According to r2SCAN+rVV10, rhombohedral CaSnI [R-3m] has a theoretical energy band gap of 0.77 eV.